bare WC(0001), ending in W, ordered monolayer of the phosphonic acid C18H39O3P (R-PO(OH)2 → RPO3H* + ½ H2, R = octadecyl), 3.42 molecules per nm², 1 per cell; BEEF-vdW on rev-vdW-DF2 geometries (remark: not checked against measurements); ΔE_rxn per molecule (vs uncoated surface + gas, negative if favourable): -3.35 eV; substrate workfunction (WF) before SAM deposition: 5.09 eV
bare β-Ga2O3(010), ordered monolayer of the thiol C18H38S (R-SH → RS* + H*, R = octadecyl, H* on a surface anion), 1.46 molecules per nm², 1 per cell; rev-vdW-DF2 (remark: not checked against measurements; the uncoated surface has a lower, rebuilt form; includes a rearrangement of the surface); ΔE_rxn per molecule (vs uncoated surface + gas, negative if favourable): -4.16 eV; grafting energy per unit area from the vapour onto the ungrafted surface (negative = favourable): -6.1 eV/nm²
pristine NiAl(110), ordered monolayer of the carboxylic acid C12H25NO2 (R-COOH → RCOO* + ½ H2, R = 11-aminoundecyl), 4.33 molecules per nm², 1 per cell; optB88-vdW on rev-vdW-DF2 geometries (remark: not checked against measurements); ΔE_rxn per molecule (vs uncoated surface + gas, negative if favourable): -3.06 eV
bare wurtzite ZnO(10-10), ordered monolayer of the alcohol C8H18O (R-OH → RO* + H*, R = octyl, H* on a surface anion), 2.98 molecules per nm², 1 per cell; rev-vdW-DF2 (remark: not checked against measurements); ΔE_rxn per molecule (vs uncoated surface + gas, negative if favourable): -1.96 eV; grafting energy per unit area from the vapour onto the ungrafted surface (negative = favourable): -5.8 eV/nm²
bare Ir(111), ordered monolayer of the carboxylic acid C12H25NO2 (R-COOH → RCOO* + ½ H2, R = 11-aminoundecyl), 4.49 molecules per nm², 2 per cell; BEEF-vdW on rev-vdW-DF2 geometries (remark: not checked against measurements; a thicker slab probably binds a little more strongly); ΔE_rxn per molecule (vs uncoated surface + gas, negative if favourable): -1.20 eV
adsorbate-free Ni(111) surface, ordered monolayer of the phosphonic acid C11H26NO3P (R-PO(OH)2 → RPO3H* + ½ H2, R = 11-aminoundecyl), 3.85 molecules per nm², 1 per cell; r²SCAN+rVV10 on rev-vdW-DF2 geometries (remark: not checked against measurements); ΔE_rxn per molecule (vs uncoated surface + gas, negative if favourable): -2.77 eV; substrate workfunction (WF) before SAM deposition: 5.00 eV
bare RuAl(110), ordered monolayer of the thiol C11H24S (R-SH → RS* + ½ H2, R = undecyl), 5.32 molecules per nm², 2 per cell; BEEF-vdW on rev-vdW-DF2 geometries (remark: not checked against measurements; r2SCAN+rVV10's magnetism here may be an artefact); ΔE_rxn per molecule (vs uncoated surface + gas, negative if favourable): -2.20 eV; substrate workfunction (WF) before SAM deposition: 4.91 eV
bare α-Al₂O₃(0001) slab, ordered monolayer of the carboxylic acid C12H25NO2 (R-COOH → RCOO* + H*, R = 11-aminoundecyl, H* on a surface anion), 5.11 molecules per nm², 1 per cell; BEEF-vdW on rev-vdW-DF2 geometries (remark: not checked against measurements); ΔE_rxn per molecule (vs uncoated surface + gas, negative if favourable): -2.56 eV
bare rutile TiO₂(110), ordered monolayer of the sulfonic acid C10H5F17O3S (R-SO3H → RSO3* + H*, R = 1H,1H,2H,2H-perfluorodecyl, H* on a surface anion), 2.09 molecules per nm², 2 per cell; rev-vdW-DF2 (remark: not checked against measurements; sensitive to the slab's thickness); ΔE_rxn per molecule (vs uncoated surface + gas, negative if favourable): -2.86 eV; grafting energy per unit area from the vapour onto the ungrafted surface (negative = favourable): -6.0 eV/nm²
adsorbate-free Re(0001) surface, ordered monolayer of the phosphonic acid C4H11O3P (R-PO(OH)2 → RPO3H* + ½ H2, R = butyl), 4.36 molecules per nm², 2 per cell; rev-vdW-DF2 (remark: not checked against measurements); ΔE_rxn per molecule (vs uncoated surface + gas, negative if favourable): -2.53 eV; grafting energy per unit area from the vapour onto the ungrafted surface (negative = favourable): -11.0 eV/nm²; substrate workfunction (WF) before SAM deposition: 5.28 eV
adsorbate-free Ru(0001) surface, ordered monolayer of the alkyne C12H5F17 (R-C≡CH → RCC* + ½ H2, R = 1H,1H,2H,2H-perfluorodecyl), 2.65 molecules per nm², 1 per cell; r²SCAN+rVV10 on rev-vdW-DF2 geometries (remark: not checked against measurements); ΔE_rxn per molecule (vs uncoated surface + gas, negative if favourable): -3.69 eV; substrate workfunction (WF) before SAM deposition: 5.18 eV
pristine AlN(10-10), ordered monolayer of the sulfonic acid C6H6O3S (R-SO3H → RSO3* + H*, R = phenyl, H* on a surface anion), 4.32 molecules per nm², 2 per cell; r²SCAN+rVV10 on rev-vdW-DF2 geometries (remark: not checked against measurements); ΔE_rxn per molecule (vs uncoated surface + gas, negative if favourable): -4.91 eV
adsorbate-free Pt(111) surface, ordered monolayer of the carboxylic acid C13H26O2 (R-COOH → RCOO* + ½ H2, R = dodecyl), 4.28 molecules per nm², 2 per cell; r²SCAN+rVV10 on rev-vdW-DF2 geometries (remark: not checked against measurements); ΔE_rxn per molecule (vs uncoated surface + gas, negative if favourable): -1.39 eV; substrate workfunction (WF) before SAM deposition: 5.84 eV
bare tetragonal SrTiO3(001), TiO2-ended, ordered monolayer of the phosphonic acid C10H6F17O3P (R-PO(OH)2 → RPO3H* + H*, R = 1H,1H,2H,2H-perfluorodecyl, H* on a surface anion), 2.2 molecules per nm², 2 per cell; optB88-vdW on rev-vdW-DF2 geometries (remark: not checked against measurements); ΔE_rxn per molecule (vs uncoated surface + gas, negative if favourable): -4.13 eV
bare θ-TaN(0001), ending in Ta, ordered monolayer of the thiol C4H10S (R-SH → RS* + ½ H2, R = butyl), 4.48 molecules per nm², 1 per cell; r²SCAN+rVV10 on rev-vdW-DF2 geometries (remark: not checked against measurements; the uncoated surface has a lower, rebuilt form); ΔE_rxn per molecule (vs uncoated surface + gas, negative if favourable): -3.48 eV
bare Co(0001), ordered monolayer of the amine C10H6F17N (R-NH2 → RNH2*, R = 1H,1H,2H,2H-perfluorodecyl), 3.17 molecules per nm², 1 per cell; rev-vdW-DF2 (remark: not checked against measurements); ΔE_rxn per molecule (vs uncoated surface + gas, negative if favourable): -1.59 eV; grafting energy per unit area from the vapour onto the ungrafted surface (negative = favourable): -5.0 eV/nm²; substrate workfunction (WF) before SAM deposition: 5.23 eV
pristine TiN(100), ordered monolayer of the carboxylic acid C8H8O2 (R-COOH → RCOO* + ½ H2, R = benzyl), 4.48 molecules per nm², 2 per cell; rev-vdW-DF2 (remark: not checked against measurements); ΔE_rxn per molecule (vs uncoated surface + gas, negative if favourable): -2.64 eV; grafting energy per unit area from the vapour onto the ungrafted surface (negative = favourable): -11.8 eV/nm²; substrate workfunction (WF) before SAM deposition: 3.19 eV
bare Al(111), ordered monolayer of the sulfonic acid C18H38O3S (R-SO3H → RSO3* + ½ H2, R = octadecyl), 4.15 molecules per nm², 2 per cell; BEEF-vdW on rev-vdW-DF2 geometries (remark: not checked against measurements; a thicker slab binds a little more weakly); ΔE_rxn per molecule (vs uncoated surface + gas, negative if favourable): -3.03 eV
adsorbate-free Ta(110) surface, ordered monolayer of the phosphonic acid C6H7O3P (R-PO(OH)2 → RPO3* + H2, R = phenyl), 3.72 molecules per nm², 2 per cell; BEEF-vdW on rev-vdW-DF2 geometries (remark: not checked against measurements); ΔE_rxn per molecule (vs uncoated surface + gas, negative if favourable): -3.96 eV; substrate workfunction (WF) before SAM deposition: 5.01 eV
bare Cu(111), ordered monolayer of the alcohol C10H5F17O (R-OH → RO* + ½ H2, R = 1H,1H,2H,2H-perfluorodecyl), 3.64 molecules per nm², 2 per cell; BEEF-vdW on rev-vdW-DF2 geometries (remark: not checked against measurements); ΔE_rxn per molecule (vs uncoated surface + gas, negative if favourable): -0.78 eV; substrate workfunction (WF) before SAM deposition: 4.97 eV
adsorbate-free Ag(111) surface, ordered monolayer of the sulfonic acid C6H6O3S (R-SO3H → RSO3* + ½ H2, R = phenyl), 3.97 molecules per nm², 2 per cell; optB88-vdW on rev-vdW-DF2 geometries (remark: not checked against measurements); ΔE_rxn per molecule (vs uncoated surface + gas, negative if favourable): -1.38 eV
bare monoclinic ZrO2(001), ordered monolayer of the alcohol C8H18O (R-OH → RO* + H*, R = octyl, H* on a surface anion), 3.73 molecules per nm², 1 per cell; r²SCAN+rVV10 on rev-vdW-DF2 geometries (remark: not checked against measurements; the surface may rebuild to a lower form); ΔE_rxn per molecule (vs uncoated surface + gas, negative if favourable): -2.75 eV
bare GaN(10-10), ordered monolayer of the carboxylic acid C7HF5O2 (R-COOH → RCOO* + H*, R = pentafluorophenyl, H* on a surface anion), 2.43 molecules per nm², 2 per cell; rev-vdW-DF2 (remark: not checked against measurements); ΔE_rxn per molecule (vs uncoated surface + gas, negative if favourable): -3.74 eV; grafting energy per unit area from the vapour onto the ungrafted surface (negative = favourable): -9.1 eV/nm²
bare rutile SnO2(110), ordered monolayer of the carboxylic acid C12H24O3 (R-COOH → RCOO* + H*, R = 11-hydroxyundecyl, H* on a surface anion), 4.66 molecules per nm², 2 per cell; r²SCAN+rVV10 on rev-vdW-DF2 geometries (remark: not checked against measurements; sensitive to the slab's thickness; not every molecule is bonded to the surface; protons moved, so the layer isn't quite the equation's product); ΔE_rxn per molecule (vs uncoated surface + gas, negative if favourable): -3.06 eV
hydroxylated monoclinic HfO₂(-111) with terminal and bridging OH densities of 2.3 and 2.3 nm⁻² respectively, ordered monolayer of the silanetriol C18H40O3Si (O-H* + R-Si(OH)3 → O-Si(OH)2R* + H2O, R = octadecyl), 2.29 molecules per nm², 1 per cell; r²SCAN+rVV10 on rev-vdW-DF2 geometries (remark: not checked against measurements; the silanes aren't cross-linked; protons moved, so the layer isn't quite the equation's product; includes a rearrangement of the surface); ΔE_rxn per molecule (vs uncoated surface + gas, negative if favourable): -3.16 eV
adsorbate-free Pd(111) surface, ordered monolayer of the phosphonic acid C12H27O3P (R-PO(OH)2 → RPO3H* + ½ H2, R = dodecyl), 5.09 molecules per nm², 1 per cell; r²SCAN+rVV10 on rev-vdW-DF2 geometries (remark: not checked against measurements; r2SCAN+rVV10's magnetism here may be an artefact); ΔE_rxn per molecule (vs uncoated surface + gas, negative if favourable): -2.02 eV; substrate workfunction (WF) before SAM deposition: 5.34 eV
adsorbate-free Au(111) surface, ordered monolayer of the phosphonic acid C11H23O3P (R-PO(OH)2 → RPO3H* + ½ H2, R = undec-10-enyl), 4.58 molecules per nm², 1 per cell; rev-vdW-DF2 (remark: not checked against measurements; without the herringbone reconstruction); ΔE_rxn per molecule (vs uncoated surface + gas, negative if favourable): -1.26 eV; grafting energy per unit area from the vapour onto the ungrafted surface (negative = favourable): -5.8 eV/nm²; substrate workfunction (WF) before SAM deposition: 5.44 eV
bare rutile GeO2(110), ordered monolayer of the sulfonic acid C6H6O3S (R-SO3H → RSO3* + H*, R = phenyl, H* on a surface anion), 4.2 molecules per nm², 3 per cell; optB88-vdW on rev-vdW-DF2 geometries (remark: not checked against measurements; sensitive to the slab's thickness; not every molecule is bonded to the surface; protons moved, so the layer isn't quite the equation's product); ΔE_rxn per molecule (vs uncoated surface + gas, negative if favourable): -2.23 eV
diamond(111) with each outermost C atom bearing one H, ordered monolayer of the alkyne C10H18 (C-H* + R-C≡CH → C-CH=CHR*, R = octyl), 4.56 molecules per nm², 1 per cell; rev-vdW-DF2 (remark: not checked against measurements); ΔE_rxn per molecule (vs uncoated surface + gas, negative if favourable): -1.85 eV; grafting energy per unit area from the vapour onto the ungrafted surface (negative = favourable): -8.4 eV/nm²
H-passivated Ge(111) surface with one H per top-layer Ge, ordered monolayer of the alkyne C8H6 (Ge-H* + R-C≡CH → Ge-CH=CHR*, R = phenyl), 4.81 molecules per nm², 2 per cell; BEEF-vdW on rev-vdW-DF2 geometries (remark: not checked against measurements); ΔE_rxn per molecule (vs uncoated surface + gas, negative if favourable): -1.88 eV
adsorbate-free Rh(111) surface, ordered monolayer of the carboxylic acid C7HF5O2 (R-COOH → RCOO* + ½ H2, R = pentafluorophenyl), 2.68 molecules per nm², 1 per cell; r²SCAN+rVV10 on rev-vdW-DF2 geometries (remark: not checked against measurements); ΔE_rxn per molecule (vs uncoated surface + gas, negative if favourable): -1.46 eV; substrate workfunction (WF) before SAM deposition: 5.24 eV
pristine MgO(100), ordered monolayer of the alcohol C12H26O (R-OH → RO* + H*, R = dodecyl, H* on a surface anion), 3.25 molecules per nm², 2 per cell; r²SCAN+rVV10 on rev-vdW-DF2 geometries (remark: not checked against measurements; protons moved, so the layer isn't quite the equation's product); ΔE_rxn per molecule (vs uncoated surface + gas, negative if favourable): -1.71 eV